{"compound": "amorphous ternary oxide containing indium and zinc in a mole ratio of 2 to 1", "system": "In atom (bonded to 6 O; 3.85 Å from the defect) at interstitial H (charge -1; as a hydroxyl; nearest metals In at 2.4 Å, In at 2.6 Å, Zn at 2.7 Å, Zn at 2.7 Å and In at 2.8 Å)", "method": "LAK on r2SCAN geometries", "remark": "such values missed their lab check, which had only other elements; a learned potential made the glass; it may ionize in a larger cell; metals trap two of the electrons, and in HSE06 such forms are almost never as stable as charge +1", "quadrupole coupling constant C_Q of ¹¹⁵In [MHz]": -177}
{"compound": "amorphous ternary oxide containing indium and gallium in a mole ratio of 2 to 1", "system": "In atom (bonded to 4 O at 2.03 to 2.13 Å), defect-free, quenched sample 7", "method": "DFT-r2SCAN", "remark": "such values missed their lab check, which had only other elements; a learned potential made the glass", "quadrupole coupling constant C_Q of ¹¹⁵In [MHz]": -165, "EFG tensor asymmetry": 0.58}
{"compound": "amorphous In-Ga-Zn oxide (In:Ga:Zn = 3:1:1)", "system": "In atom (bonded to 5 O; to 6 O without the defect; 1.99 Å from the defect) at an O vacancy with one H 2.9 Å away (charge -1; as H on metal; the missing O was bonded to 2 In, 1 Ga and 1 Zn; the metals nearest to the vacant site are Ga at 1.4 Å, In at 2.0 Å, In at 2.2 Å, Zn at 2.4 Å and Ga at 3.2 Å)", "method": "HSE06 on r2SCAN geometries", "remark": "such values missed their lab check, which had only other elements; a learned potential made the glass; the structure isn't a minimum in HSE06; it may ionize in a larger cell; metals trap two of the electrons, and in HSE06 such forms are almost never as stable as charge +1", "quadrupole coupling constant C_Q of ¹¹⁵In [MHz]": 232}
{"compound": "a-InGaZnO (In:Ga:Zn = 4:1:1)", "system": "In atom (bonded to 6 O; to 5 O without the defect; 3.70 Å from the defect) at an O vacancy (charge 0; the missing O was bonded to 4 In; nearest metals In at 1.8 Å, In at 2.1 Å, In at 2.2 Å, In at 2.8 Å and In at 3.5 Å)", "method": "DFT-r2SCAN", "remark": "such values missed their lab check, which had only other elements; a learned potential made the glass; includes a lasting rearrangement of the glass", "quadrupole coupling constant C_Q of ¹¹⁵In [MHz]": 127, "EFG tensor asymmetry": 0.46}